{"formula": "InGaZnO4 in the amorphous state", "case": "Ga atom (bonded to 4 O; 3.86 Å from the defect) at an O vacancy (charge +2; the missing O was bonded to 1 Ga and 2 Zn; nearest metals Zn at 1.9 Å, Ga at 2.1 Å, Zn at 2.6 Å, Zn at 2.8 Å and Zn at 3.3 Å)", "xc": "LAK on r2SCAN geometries", "remark": "such values missed their lab check; a learned potential made the glass", "⁷¹Ga NMR quadrupolar coupling parameter C_Q [MHz]": -24.7}